Computed values

conversion of hexafluoroacetylacetonate and CH3OH to hexafluoroacetylacetone (enol) and CH3O on ruthenium (0001) (all species adsorbed), Hhfac: hexafluoroacetylacetone (enol), hfac: hexafluoroacetylacetonate by r2SCAN+rVV10//rev-vdW-DF2 (remark: the same calculation in rev-vdW-DF2 missed its lab check; a lower minimum lies just before the saddle) => reaction barrier referenced to the separately adsorbed reactants 0.09 eV
reaction Mo((CH3)3CN)* + O* → Mo(CH3C(CH2)(CH3)N)* + OH* on Mo(110) by optB88-vdW//rev-vdW-DF2 (remark: the same calculation in rev-vdW-DF2 missed its lab check; a bond is so stretched that an adsorbate may be little more than its pieces; a ligand is bound by another atom than usual; the barrier may be far too high, as the path may not begin at the reactant's lowest pose) => reaction barrier referenced to the separately adsorbed reactants 1.97 eV
Al-to-Rh ligand transfer on Al/Rh-terminated RhAl(110) (Al(CH3CH(CH2)CH3)3Cl* + Rh(PF3)2* → Al(CH3CH(CH2)CH3)2Cl* + Rh(CH3CH(CH2)CH3)(PF3)2*) by optB88-vdW//rev-vdW-DF2 (remark: the same calculation in rev-vdW-DF2 missed its lab check) => reaction barrier referenced to the separately adsorbed reactants 1.03 eV
surface step NH3* + F* → NH2* + HF* on γ-TiAl(110) terminated by Al by r2SCAN+rVV10//rev-vdW-DF2 (remark: the same calculation in rev-vdW-DF2 missed its lab check; a lower minimum lies just before the saddle; the slab's lower magnetic state isn't used) => reaction barrier referenced to the separately adsorbed reactants 1.68 eV
step in which adsorbed Ti(NH)Br2 and adsorbed H react to give adsorbed Ti(NH)Br and adsorbed HBr on N/Ti-terminated TiN(100) by r2SCAN+rVV10//rev-vdW-DF2 (remark: the same calculation in rev-vdW-DF2 missed its lab check; freeing the products takes more than this barrier; only an estimate, as no saddle converged; a reactant or product has no intact minimum) => reaction barrier referenced to the separately adsorbed reactants 2.49 eV
reaction H2O* + Cl* → HCl* + OH* on the Rh(111) surface by r2SCAN+rVV10//rev-vdW-DF2 (remark: the same calculation in rev-vdW-DF2 missed its lab check; only an estimate, as no saddle converged; the slab's lower magnetic state isn't used) => reaction barrier referenced to the separately adsorbed reactants 1.59 eV
the reaction MoBr2* + H* → MoBr* + HBr* on Si-terminated tetragonal MoSi2(112) by RPBE//rev-vdW-DF2 => reaction barrier referenced to the separately adsorbed reactants 1.79 eV
reaction Mo((CH3)3CNH)((CH3)3CN)(NH)* + H* → Mo((CH3)3CN)(NH)* + (CH3)3CNH2* on Mo/N-terminated β-Mo2N(001) by optB88-vdW//rev-vdW-DF2 (remark: the same calculation in rev-vdW-DF2 missed its lab check) => reaction barrier referenced to the separately adsorbed reactants 1.83 eV
the reaction MoCl* + H* → Mo* + HCl* on Si-terminated Mo5Si3(110) by r2SCAN+rVV10//rev-vdW-DF2 (remark: the same calculation in rev-vdW-DF2 missed its lab check; the saddle is mainly another motion than the bond's breaking; the top lies below the separated reactants or products) => reaction barrier referenced to the separately adsorbed reactants 2.67 eV
elementary step NH3(ads) + Br(ads) → NH2(ads) + HBr(ads) on the Si-terminated (10-12) surface of TaSi2 by r2SCAN+rVV10//rev-vdW-DF2 (remark: the same calculation in rev-vdW-DF2 missed its lab check) => reaction barrier referenced to the separately adsorbed reactants 1.50 eV
reaction Ni(Cp)* + H* → Ni* + CpH* on Ni-terminated δ-Ni2Si(100) (axes b < a < c) by rev-vdW-DF2 (remark: this method missed its lab check; the saddle is only one stage's, and another may be higher; DFT didn't follow the whole path) => reaction barrier referenced to the separately adsorbed reactants 0.63 eV
reaction CHCHCHC* + O* → CCHCHC* + OH* on the Ir(111) surface by optB88-vdW//rev-vdW-DF2 (remark: the same calculation in rev-vdW-DF2 missed its lab check) => reaction barrier referenced to the separately adsorbed reactants 1.51 eV
reaction Al(N(CH3)2)* + H* → Al* + HN(CH3)2* on Al-terminated Al3Ti(110) by RPBE//rev-vdW-DF2 (remark: the saddle is only one stage's, and another may be higher; a lower minimum lies just before the saddle; DFT didn't follow the whole path) => reaction barrier referenced to the separately adsorbed reactants 0.97 eV
reaction Ni(CH2CHCH2)(Cp)* + H* → Ni(Cp)* + CH3CHCH2* on Al/Ni-terminated NiAl(110) by r2SCAN+rVV10//rev-vdW-DF2 (remark: the same calculation in rev-vdW-DF2 missed its lab check; the path may rise further; only an estimate, as no saddle converged) => reaction barrier referenced to the separately adsorbed reactants 0.79 eV
surface reaction AlI(ads) + H(ads) → Al(ads) + HI(ads) on Al-terminated Al3Ta(110) by RPBE//rev-vdW-DF2 (remark: the surface itself rearranges; probably too high; only an estimate, as no saddle converged) => reaction barrier referenced to the separately adsorbed reactants 1.00 eV
reaction SiN(CH3)2* + H* → HN(CH3)2* + Si* on Si-terminated C54-TiSi2(111) by RPBE//rev-vdW-DF2 (remark: the saddle is only one stage's, and another may be higher; DFT didn't follow the whole path) => reaction barrier referenced to the separately adsorbed reactants 1.08 eV
reaction between RuF5 and SiI3 adsorbates giving surface-bound RuF4 and SiFI3 on the (110) face of CsCl-type RuSi terminated by both ruthenium and silicon by r2SCAN+rVV10//rev-vdW-DF2 (remark: the same calculation in rev-vdW-DF2 missed its lab check; only an estimate, as no saddle converged; further bonds break past the saddle) => reaction barrier referenced to the separately adsorbed reactants 0.72 eV
reaction Co(tmeda)Cl2* + SiH3* → Co(tmeda)Cl* + SiH3Cl* on Si-terminated CoSi2(111), tmeda: tetramethylethylenediamine by rev-vdW-DF2 (remark: this method missed its lab check; only an estimate, as no saddle converged; the top lies below the separated reactants or products) => reaction barrier referenced to the separately adsorbed reactants -0.01 eV
elementary step MoI4(ads) + Si(ads) → MoI3(ads) + SiI(ads) on the Si-terminated (110) surface of Mo3Si by optB88-vdW//rev-vdW-DF2 (remark: the same calculation in rev-vdW-DF2 missed its lab check; only an estimate, as no saddle converged) => reaction barrier referenced to the separately adsorbed reactants 0.44 eV
reaction of adsorbed WCl6 with adsorbed SiH3 to form adsorbed WCl5 and SiH3Cl on W(110) by optB88-vdW//rev-vdW-DF2 (remark: the same calculation in rev-vdW-DF2 missed its lab check; close to its periodic image, so may depend on the cell's size; only an estimate, as no saddle converged; further bonds break past the saddle) => reaction barrier referenced to the separately adsorbed reactants 0.42 eV
SiN(CH3)2* + H* → HN(CH3)2* + Si* on NiSi2 (111), Si-terminated surface by optB88-vdW//rev-vdW-DF2 (remark: the same calculation in rev-vdW-DF2 missed its lab check; the saddle is only one stage's, and another may be higher; DFT didn't follow the whole path) => reaction barrier referenced to the separately adsorbed reactants 0.96 eV
reaction Si3H8* + Cl* → SiH3SiH2SiH2* + HCl* on Ni/Si-terminated NiSi(010) (axes b < a < c) by rev-vdW-DF2 (remark: this method missed its lab check; an adsorbate has partly split) => reaction barrier referenced to the separately adsorbed reactants 1.22 eV